crystal  space group  case  functional  remark  result
La-doped HfO2/SiO2 on Si(001)  -  Hf atom (bonded to 5 O at 1.93 to 2.18 Å; 0.7 Å into the amorphous HfO2 from the SiO2/HfO2 interface nearest the channel's upper face) in a stack  r²SCAN ΔSCF on HSE06 geometries  atoms' shifts narrowly missed their lab check; one small model of the interface; a final state kept from drawing electrons into an empty level; the frozen core made Hf's shifts 21% too large in test molecules  ΔBE(Hf 4f) vs. the amorphous HfO2 interior mean 0.19 eV
monoclinic HfO2  -  F–S complex (F_O–S_O), charge -1, on the O site with 3 Hf at 2.04 to 2.14 Å, atom: Hf with 5 O at 2.12 to 2.21 Å, 1 F at 2.36 Å and 1 S at 2.36 Å, 2.2 Å from the defect  r²SCAN ΔSCF  such values missed their lab check, which had only other elements; the frozen core may make Hf's shifts 10 to 20% too large; less sure, as charge may have moved towards the hole  change in hafnium 4f binding energy from its perfect-crystal value -1.65 eV; final-state contribution to the Hf 4f core-level shift relative to the perfect crystal -0.92 eV
alpha-Al2O3  -  Ca–Hf complex (Ca_Al–Hf_Al), charge 0, atom: Hf with 6 O at 2.01 to 2.06 Å, part of the defect  HSE06 ΔSCF on r²SCAN geometries  such values missed their lab check, which had only other elements; the frozen core may make Hf's shifts 10 to 20% too large  Hf 4f binding energy minus that of hafnium substituting for aluminum in charge state +1 -0.68 eV
a-HfO2-coated a-SiO2  -  Hf atom (bonded to 6 O at 2.01 to 2.21 Å; bonded to the added O; 1.4 Å into the amorphous HfO2 from the interface) at interstitial O (charge +2; 1.8 Å into the amorphous HfO2 from the interface) in a stack  PBEsol ΔSCF on HSE06 geometries  atoms' shifts narrowly missed their lab check; one small model of the interface; includes a wider rearrangement of the stack; atoms move off their sites; the frozen core made Hf's shifts 21% too large in test molecules  Hf 4f binding energy shift relative to the average inside the defect-free amorphous HfO2 0.51 eV; Hf 4f initial-state shift with respect to the average binding energy in the interior of the amorphous HfO2 without the defect 0.36 eV; final-state contribution to the Hf 4f core-level shift relative to the mean line inside defect-free amorphous HfO2 0.15 eV
amorphous SiO2 with an orthorhombic Hf0.5Zr0.5O2(100) overlayer  -  Hf atom (bonded to 6 O at 1.93 to 2.52 Å; 2.4 Å from the defect's centre; 1.4 Å into the orthorhombic Hf0.5Zr0.5O2 from the interface) at an O vacancy (charge +2; 0.4 Å into the orthorhombic Hf0.5Zr0.5O2 from the interface) in a stack  r²SCAN ΔSCF on HSE06 geometries  atoms' shifts narrowly missed their lab check; one small model of the interface; the alloy is an ordered stand-in; the frozen core made Hf's shifts 21% too large in test molecules; not converged with the cell's size  Hf 4f CLS referenced to the mean line inside the orthorhombic Hf0.5Zr0.5O2 without the defect 0.17 eV
TiN(111)/o-Hf0.5Zr0.5O2/TiN(111) heterostructure with extra O at an areal density of 5.6 nm⁻²  -  Hf atom (bonded to 6 O at 2.05 to 2.40 Å and 1 N at 2.09 Å; 2.1 Å from the defect's centre; 2.8 Å into the orthorhombic Hf0.5Zr0.5O2 from the electrode's outer plane that the polarization points towards) at an O vacancy (1.5 Å outside the electrode's outer plane that the polarization points towards) in a stack  PBEsol ΔSCF on r²SCAN geometries  atoms' shifts narrowly missed their lab check; one small model of the interface; the oxide has a head-to-head domain wall; includes a wider rearrangement of the stack; atoms move off their sites; without the defect, a final state screened by an electron from the metal, up to 1 eV under the poorly screened one; a final state screened by an electron from the metal, up to 1 eV under the poorly screened one; the frozen core made Hf's shifts 21% too large in test molecules  Hf 4f binding energy shift with respect to the same atom without the defect -0.49 eV; initial-state contribution to the Hf 4f core-level shift relative to the same atom without the defect -0.49 eV; final-state component of the Hf 4f CLS vs. the same atom in the defect-free cell 0.00 eV
beta-Ga2O3  C2/m  Hf on Ga's site next to interstitial H, charge 0, on the Ga site with 6 O at 1.94 to 2.07 Å, atom: Hf with 1 H at 2.04 Å and 6 O at 2.04 to 2.26 Å, part of the defect  HSE06 ΔSCF on r²SCAN geometries  such values missed their lab check, which had only other elements; the frozen core may make Hf's shifts 10 to 20% too large  Hf 4f binding energy minus that of hafnium substituting for gallium in charge state +1 -0.72 eV
a-HfO2-coated a-InGaZn4O7  -  added Hf atom (bonded to 6 O at 2.02 to 2.17 Å; 2.0 Å into the amorphous InGaZn4O7 from the interface) at Hf on Zn's site with added H (charge +3; 3.5 Å into the amorphous InGaZn4O7 from the interface) in a stack  r²SCAN ΔSCF on HSE06 geometries  atoms' shifts narrowly missed their lab check; one small model of the interface; includes a wider rearrangement of the stack; the frozen core made Hf's shifts 21% too large in test molecules; includes this model's interface dipole  Hf 4f binding energy shift relative to the average inside the defect-free amorphous HfO2 0.26 eV
Hf0.5Zr0.5O2/SiO2 on Si(001)  -  Hf atom (bonded to 1 H at 1.82 Å and 5 O at 1.95 to 2.69 Å; bonded to the added H; 2.6 Å into the amorphous Hf0.5Zr0.5O2 from the SiO2/Hf0.5Zr0.5O2 interface nearest the channel's lower face) at interstitial H (charge -1; 1.6 Å into the amorphous Hf0.5Zr0.5O2 from the SiO2/Hf0.5Zr0.5O2 interface nearest the channel's lower face) in a stack  r²SCAN ΔSCF on HSE06 geometries  atoms' shifts narrowly missed their lab check; one small model of the interface; includes a wider rearrangement of the stack; a final state kept from drawing electrons into an empty level; the frozen core made Hf's shifts 21% too large in test molecules  Hf 4f binding energy shift relative to the average inside the defect-free amorphous Hf0.5Zr0.5O2 -0.62 eV
m-HfO2(010) with TiN(001) top and bottom electrodes and 7.5 additional O atoms per nm²  -  Hf atom (bonded to 6 O at 2.02 to 2.19 Å; 2.0 Å from the defect's centre; 3.4 Å into the monoclinic HfO2(010) from the electrode's outer plane) at an O vacancy (4.1 Å into the monoclinic HfO2(010) from the electrode's outer plane) in a stack  PBEsol ΔSCF on r²SCAN geometries  atoms' shifts narrowly missed their lab check; one small model of the interface; includes a wider rearrangement of the stack; atoms move off their sites; the defect has rebonded away from its first site; a lower structure may be missing; the shift's zero is unsure by a few tenths of an eV; the frozen core made Hf's shifts 21% too large in test molecules  Hf 4f core-level shift relative to the mean binding energy 3 to 5.5 Å from the metal in defect-free monoclinic HfO2(010) 0.22 eV; Hf 4f core-level shift in the initial-state approximation, referenced to the average over sites 3–5.5 Å from the metal in defect-free m-HfO2(010) 0.22 eV; final-state part of the Hf 4f CLS vs. the mean line in pristine m-HfO2(010) at 3–5.5 Å from the metal 0.00 eV
a-HfO2-coated a-In3GaZn2O8  -  Hf atom (bonded to 5 O at 1.99 to 2.18 Å and 1 Zn at 3.06 Å; 2.0 Å from the defect's centre; at the interface) at an O vacancy (charge 0; 0.1 Å into the amorphous HfO2 from the interface) in a stack  PBEsol ΔSCF on HSE06 geometries  atoms' shifts narrowly missed their lab check; one small model of the interface; the frozen core made Hf's shifts 21% too large in test molecules  Hf 4f binding energy shift relative to the average inside the defect-free amorphous HfO2 -0.24 eV; Hf 4f initial-state shift with respect to the average binding energy in the interior of the amorphous HfO2 without the defect 0.15 eV; final-state contribution to the Hf 4f core-level shift relative to the mean line inside defect-free amorphous HfO2 -0.39 eV
amorphous HfO2 on monolayer WS2  -  Hf atom (bonded to 5 O at 1.97 to 2.11 Å; 3.2 Å from the defect's centre; 2.1 Å into the amorphous HfO2 from the interface) at an O dangling bond (backed by one Hf) (charge +1; 2.5 Å into the amorphous HfO2 from the interface) in a stack  r²SCAN ΔSCF on HSE06+D3(BJ) geometries  atoms' shifts narrowly missed their lab check; one small model of the interface; atoms move off their sites; the frozen core made Hf's shifts 21% too large in test molecules  Hf 4f binding energy shift with respect to the same atom without the defect 0.07 eV
rhombohedral AlLaO3  R-3c, No. 167  Hf–Si complex (Hf_Al–Si_Al), charge +2, atom: Hf with 6 O at 2.01 to 2.06 Å, part of the defect  HSE06 ΔSCF on r²SCAN geometries  such values missed their lab check, which had only other elements; the frozen core may make Hf's shifts 10 to 20% too large  Hf 4f binding energy minus that of hafnium substituting for aluminum in charge state +1 0.22 eV
w-AlN  -  Hf–O complex (Hf_Al–O_N), charge 0, atom: Hf with 4 N at 2.03 to 2.93 Å and 1 O at 2.11 Å, part of the defect  r²SCAN ΔSCF  such values missed their lab check, which had only other elements; the frozen core may make Hf's shifts 10 to 20% too large  Hf 4f binding energy minus that of hafnium substituting for aluminum in charge state +1 -1.32 eV; initial-state Hf 4f binding-energy shift with respect to the Hf_Al defect with charge +1 -0.92 eV; final-state screening term in ΔE_B(Hf 4f) relative to Hf_Al(q = +1) -0.40 eV
β-Si3N4  -  C–Hf complex (C_Si–Hf_Si), charge -2, atom: Hf with 5 N at 2.02 to 2.29 Å, part of the defect  r²SCAN ΔSCF  such values missed their lab check, which had only other elements; the frozen core may make Hf's shifts 10 to 20% too large  Hf 4f binding energy minus that of hafnium substituting for silicon in charge state 0 -0.18 eV; initial-state Hf 4f binding-energy shift with respect to the Hf_Si defect with charge 0 -0.03 eV; final-state screening term in ΔE_B(Hf 4f) relative to Hf_Si(q = 0) -0.15 eV
amorphous HfO2 capacitor with TaN(001) electrodes and 4.8 excess O atoms per nm²  -  Hf atom (bonded to 6 O at 1.97 to 2.37 Å and 1 N at 2.19 Å; 2.2 Å from the defect's centre; 2.7 Å into the amorphous HfO2 from the electrode's outer plane) at an O vacancy (2.0 Å into the amorphous HfO2 from the electrode's outer plane) in a stack  LAK ΔSCF on r²SCAN geometries  atoms' shifts narrowly missed their lab check; one small model of the interface; the stack has a lower, rebuilt form; includes a wider rearrangement of the stack; atoms move off their sites; without the defect, a final state screened by an electron from the metal, up to 1 eV under the poorly screened one; a final state screened by an electron from the metal, up to 1 eV under the poorly screened one; the frozen core made Hf's shifts 21% too large in test molecules  Hf 4f binding energy shift with respect to the same atom without the defect -0.39 eV